Simulation summary

According to r²SCAN, PdAl (Pm-3m) (on the lattice of NiAl) has a mean distance to the closest neighbouring atom of 2.478 Å and a mean distance d_avg of the 8 nearest atoms from the Pd site of 2.478 Å. At the PBEsol level, Ca1 Cd1 O4 Zn2 (Amm2, No. 38) (under biaxial strain of +3% in the (010) plane, other dimensions fixed) shows a mean distance to the closest neighbouring atom of 2.064 Å, a shortest Zn–X distance (X in the first shell) of 2.002 Å and a distance from Zn to its farthest first-shell neighbor of 2.050 Å. According to PBE, B4 Co1 Fe1 Ni2 (Pmm2, No. 25) (+3% [100]/[010] shear strain) has a mean distance to the closest neighbouring atom of 1.952 Å, a shortest Fe–X distance (X in the first shell) of 2.076 Å and a distance from Fe to its farthest first-shell neighbor of 2.175 Å. According to PBEsol, niobium phosphide (I41md, No. 109) (under biaxial strain of -2.4% in the (100) plane, other dimensions fixed) has a mean distance to the closest neighbouring atom of 2.478 Å, a shortest Nb–X distance (X in the first shell) of 2.471 Å and a distance from Nb to its farthest first-shell neighbor of 2.487 Å. According to r²SCAN, Br1 Hg2 I1 (I4mm, No. 107) (same cell size and shape as Hg2ClI) has a mean distance to the closest neighbouring atom of 2.620 Å and a mean distance between the Br site and its first-shell neighbors of 2.583 Å. According to PBEsol, Mo4 W1 (Fmmm, No. 69) (+5.4% [001]/[010] shear strain) has a mean distance to the closest neighbouring atom of 2.713 Å, a shortest W–X distance (X in the first shell) of 2.719 Å and a distance from W to its farthest first-shell neighbor of 2.724 Å. According to PBEsol, zinc-blende silicon carbide (under biaxial strain of +1% in the (111) plane, other dimensions fixed) has a mean distance to the closest neighbouring atom of 1.892 Å, a shortest C–X distance (X in the first shell) of 1.892 Å and a distance from C to its farthest first-shell neighbor of 1.903 Å. At the PBEsol level, Ga5AlN6 (P3m1) (+2.4% biaxial strain in the (0001) plane, other dimensions held) shows a mean distance to the closest neighbouring atom of 1.962 Å, a shortest N–X distance (X in the first shell) of 1.912 Å and a distance from N to its farthest first-shell neighbor of 1.978 Å. According to PBE, Fe1 Ni1 O2 (P4/mmm, No. 123) (under biaxial strain of -2.25% in the (001) plane, other dimensions fixed) has a mean distance to the closest neighbouring atom of 2.107 Å, a shortest Fe–X distance (X in the first shell) of 2.107 Å and a distance from Fe to its farthest first-shell neighbor of 2.108 Å. At the PBE level, F4 Ga1 Rb1 (I-4m2, No. 119) (same cell size and shape as CsGaF4) shows a mean distance to the closest neighbouring atom of 2.020 Å and a mean distance d_avg of the 8 nearest atoms from the Rb site of 3.178 Å. At the PBE+D3(BJ) level, BiVAs2Cl2 (Pm) (on the lattice of LuVAs2Cl2) shows a mean distance to the closest neighbouring atom of 2.499 Å and a mean distance d_avg of the 6 nearest atoms from the Bi site of 3.013 Å. At the r²SCAN level, In1 Pt1 Ru1 Sb1 (Cm, No. 8) (under biaxial strain of +2.4% in the (001) plane, other dimensions fixed) shows a mean distance to the closest neighbouring atom of 2.707 Å, a shortest In–X distance (X in the first shell) of 2.715 Å and a distance from In to its farthest first-shell neighbor of 2.811 Å. At the rev-vdW-DF2 level, WTiMo2Te8 (Pmm2) (+1.5% uniaxial strain along [100], other dimensions held) shows a mean distance to the closest neighbouring atom of 2.744 Å, a shortest Ti–X distance (X in the first shell) of 2.754 Å and a distance from Ti to its farthest first-shell neighbor of 2.799 Å. At the r²SCAN level, Al1 In2 N3 (C2/m, No. 12) (same cell size and shape as Y2AlN3) shows a mean distance to the closest neighbouring atom of 2.187 Å and a mean distance d_avg of the 6 nearest atoms from the In site of 2.382 Å. At the PBE level, Cd1 O6 Zn5 (Cm, No. 8) (same cell size and shape as CoZn5O6) shows a mean distance to the closest neighbouring atom of 1.974 Å and a mean distance d_avg of the 4 nearest atoms from the Cd site of 2.149 Å. At the PBE level, Ca2 Fe1 O6 Zr1 (Fm-3m, No. 225) (same cell size and shape as Sr2ZrFeO6) shows a mean distance to the closest neighbouring atom of 2.094 Å and a mean distance d_avg of the 12 nearest atoms from the Ca site of 2.809 Å. According to PBE, TaNbAl10 (P312) (+2.25% biaxial strain in the (0001) plane, other dimensions held) has a mean distance to the closest neighbouring atom of 2.824 Å, a shortest Al–X distance (X in the first shell) of 2.816 Å and a distance from Al to its farthest first-shell neighbor of 3.044 Å. At the PBEsol level, Hf1 O6 Pb2 Ti1 (R3m, No. 160) (under biaxial strain of +1.5% in the (11-20) plane, other dimensions fixed) shows a mean distance to the closest neighbouring atom of 2.057 Å, a shortest Hf–X distance (X in the first shell) of 2.004 Å and a distance from Hf to its farthest first-shell neighbor of 2.199 Å. According to PBE, InGaCdO4 (R3m) (on the lattice of InGaZnO4) has a mean distance to the closest neighbouring atom of 1.995 Å and a mean distance d_avg of the 4 nearest atoms from the Cd site of 2.118 Å. According to LDA, Cd1 Mg6 Se8 Zn1 (Cmmm, No. 65) (under biaxial strain of +1% in the (100) plane, other dimensions fixed) has a mean distance to the closest neighbouring atom of 2.695 Å, a shortest Zn–X distance (X in the first shell) of 2.622 Å and a distance from Zn to its farthest first-shell neighbor of 2.720 Å. According to r²SCAN, a sheet of In3GaSe3S (-1.5% biaxial strain in its plane) has a mean distance to the closest neighbouring atom of 2.527 Å, a height difference Δz between the highest and lowest atoms of 5.418 Å, a shortest In–X distance (X in the first shell) of 2.555 Å and a distance from In to its farthest first-shell neighbor of 2.771 Å. At the PBE level, Cd1 Mg1 S1 Se1 (P3m1, No. 156) ([1-100] axis strained by +1.5%, remaining dimensions unchanged) shows a mean distance to the closest neighbouring atom of 2.545 Å, a shortest Cd–X distance (X in the first shell) of 2.581 Å and a distance from Cd to its farthest first-shell neighbor of 2.684 Å. According to rev-vdW-DF2, h-boron nitride ([1-100] axis strained by +1.6%, remaining dimensions unchanged) has a mean distance to the closest neighbouring atom of 1.457 Å, a shortest N–X distance (X in the first shell) of 1.457 Å and a distance from N to its farthest first-shell neighbor of 1.468 Å. According to PBE, Hf2Ti3Mo3N8 (Pm) (+1.5% uniaxial strain along [001], other dimensions held) has a mean distance to the closest neighbouring atom of 2.124 Å, a shortest N–X distance (X in the first shell) of 2.087 Å and a distance from N to its farthest first-shell neighbor of 2.639 Å.